Computed values

Q: What does r2SCAN+rVV10 give for the reaction InCl(g) → InCl* (adsorption of a growth species) on H/InP(001)-(2×2) (one H on each dimer, 1.39 nm² cell)?
A: The shortest bond from the adsorbed In to the surface's P is 2.84 Å, the Hirshfeld charge of the adsorbed In atom is 0.25 e and the Hirshfeld charge of the adsorbed Cl atom is -0.28 e.